Simulation summary

| compound | case | theory | remark | quadrupole coupling C_Q of ¹⁷O [MHz] |
|---|---|---|---|---|
| a-InGaZnO₄ model prepared by cooling at 270 K/ps | O atom (bonded to 1 In and 3 Zn at 1.89 to 2.14 Å), pristine, quenched model 4 | HSE06 on r2SCAN geometries | such values missed their lab check; a learned potential made the glass; the sign means little, as η is near 1 | 1.38 |